First-principles data

When the (101) face of orthorhombic AgZnInTe₃ (C222) is calculated with r²SCAN, the specific surface energy is 0.28 J/m2. When the (20-25) face of rhombohedral Ca₂Rh₃Ge (R-3m) is calculated with r²SCAN, the specific surface energy is 1.36 J/m2. When the (111) face of orthorhombic Mn₃Al₂B₂ (Cmmm) is calculated with r²SCAN, the specific surface energy is 1.83 J/m2. When the (0001) face of hexagonal CsPrS₂ (P6₃/mmc) is calculated with r²SCAN+rVV10, the specific surface energy is 0.53 J/m2. We ran r²SCAN on the (100) surface of Mn (Im-3m) and found that its specific surface energy is 1.67 J/m2. We ran r²SCAN+rVV10 on the (11-21) face of hexagonal Sm₃CuSiS₇ (P6₃) and found that its specific surface energy is 0.98 J/m2. We ran r²SCAN on the (10-2) face of monoclinic Fe₂Al₉ (P2₁/c) and found that its specific surface energy is 1.44 J/m2. When the (210) face of cubic Cu₇Zn₉ (Pm-3m) is calculated with r²SCAN, the specific surface energy is 1.45 J/m2. When the (010) face of triclinic Gd₂Si₂O₇ is calculated with r²SCAN, the specific surface energy is 0.93 J/m2. When the (111) face of petzite (Ag₃AuTe₂) is calculated with r²SCAN+rVV10, the specific surface energy is 0.55 J/m2. When the (201) face of tetragonal Sc₂Ni₂Zn (P4/m) (nonmagnetic calculation) is calculated with r²SCAN, the specific surface energy is 1.40 J/m2. When the (20-21) face of hexagonal HfCoGa (P-62m) is calculated with r²SCAN, the specific surface energy is 2.13 J/m2.